Formula; Symmetry; Case; Method; Result
AgZnBi; C2/m; neutral Bi antisite on the Ag site, 24-atom cell, from the pure elements; PET-MAD-S 1.6 (machine-learned potential); formation energy 0.99 eV
MgZrPdAg; F-43m; neutral Mg-on-Zr antisite, 32-atom cell; r²SCAN; density of states within about 0.4 eV of the Fermi level 0.599 states/eV per atom